## SnGe5P6 (Cm), at 1.5 GPa
LDA+SOC results
near-Fermi-level density of states (DOS, window half-width ≈ 0.4 eV): 0.098 states/eV per atom

## V3Cr (No. 225)
r2SCAN meta-GGA results
near-Fermi-level density of states (DOS, window half-width ≈ 0.4 eV): 1.353 states/eV per atom
ω_max(Γ) of the simulation cell: 298.4 cm⁻¹
mixing energy relative to V and Cr in the Im-3m structure: -27.43 meV atom⁻¹

## Mg2CoZnCu2 (C2/m)
r2SCAN+rVV10 results
near-Fermi-level density of states (DOS, window half-width ≈ 0.4 eV): 0.569 states/eV per atom
Mg2CoZn3–Mg2CoCu3 mixing energy (R-3m endmembers as reference): -29.92 meV atom⁻¹

## ordered W2Si0.25Ge0.75 (No. 89)
TM results
near-Fermi-level density of states (DOS, window half-width ≈ 0.4 eV): 0.635 states/eV per atom

## Fe3Ni5 (No. 10)
mBEEF results
near-Fermi-level density of states (DOS, window half-width ≈ 0.4 eV): 0.697 states/eV per atom
spin polarization around the Fermi energy: -60.30 %
largest local spin magnetic moment μ_spin: 3.027 Bohr magnetons

## Ca3Fe2PbO9 (No. 164), keeping the Ba3Fe2PbO9 lattice
vdW-DF2 results
near-Fermi-level density of states (DOS, window half-width ≈ 0.4 eV): 0.246 states/eV per atom
spin polarization around the Fermi energy: -9.57 %
largest local spin magnetic moment μ_spin: 3.043 Bohr magnetons

## AlB2-type magnesium diboride
BEEF-vdW results
near-Fermi-level density of states (DOS, window half-width ≈ 0.4 eV): 0.228 states/eV per atom

## LaAu2Si2 (No. 69)
MS0 results
near-Fermi-level density of states (DOS, window half-width ≈ 0.4 eV): 0.252 states/eV per atom

## FeAlO4 (No. 14), keeping the RuAlO4 lattice
HSE12s results
near-Fermi-level density of states (DOS, window half-width ≈ 0.4 eV): 0.130 states/eV per atom
spin polarization around the Fermi energy: 78.47 %
largest local spin magnetic moment μ_spin: 3.564 Bohr magnetons

## HfMoGe (No. 62)
WC results
near-Fermi-level density of states (DOS, window half-width ≈ 0.4 eV): 0.468 states/eV per atom

## YSc2InN (No. 123)
HISS results
near-Fermi-level density of states (DOS, window half-width ≈ 0.4 eV): 0.412 states/eV per atom

## CaYIr2Rh2 (Imm2)
DFT-LDA results
near-Fermi-level density of states (DOS, window half-width ≈ 0.4 eV): 0.803 states/eV per atom

## Sr3Sc2O7 (I4/mmm)
DFT-LDA results
near-Fermi-level density of states (DOS, window half-width ≈ 0.4 eV): 0.851 states/eV per atom

## ordered Cu2GeSe0.5S0.5Te2 (No. 8)
r2SCAN meta-GGA results
near-Fermi-level density of states (DOS, window half-width ≈ 0.4 eV): 0.285 states/eV per atom
ω_max(Γ) of the simulation cell: 272.5 cm⁻¹
Cu2GeSeTe2–Cu2GeSTe2 mixing energy (Imm2 endmembers as reference): 1.318 meV atom⁻¹

## Ti2TaMoNb2C6 (C2), -0.5% biaxial strain in the (001) plane
MN15-L results
near-Fermi-level density of states (DOS, window half-width ≈ 0.4 eV): 0.305 states/eV per atom

## YRh2Ga2C (No. 69)
HSE06 hybrid DFT results
near-Fermi-level density of states (DOS, window half-width ≈ 0.4 eV): 0.405 states/eV per atom
ω_max(Γ) of the simulation cell: 843.3 cm⁻¹